Calculated properties

crystal  symmetry  theory  remark  ΔH_f [eV atom⁻¹]
Zn3STe2  P1  LDA  doubtful: it includes the strain energy of another functional's geometry  -0.31
FeAgClBr3  No. 1  PBEsol  -  -0.57
Ag3VS3Te  R3m  SevenNet-l3i5 (machine-learned potential)  -  -0.36
Sb4S3  No. 166  rev-vdW-DF2  -  -0.22
Al4In2PSb5  No. 8  r2SCAN  -  -0.27
AlSc3Te6  No. 148  r2SCAN  -  -1.17
MoWV2S8  No. 44  rev-vdW-DF2  -  -1.02
Mn2Pb2STe3  No. 12  SOGGA  not the ground state; doubtful: it includes the strain energy of another functional's geometry  -0.09
In7GaAs4Sb4  Pm  SG4  doubtful: it includes the strain energy of another functional's geometry  -0.06
In4AgAu3  No. 146  SevenNet-l3i5 (machine-learned potential)  -  -0.16
VSn2S6  R-3  PET-OMat-S (machine-learned potential)  doubtful: it includes the strain energy of another functional's geometry  -0.47
CCl3F3Sn  No. 12  r2SCAN+D3(BJ)  -  -1.38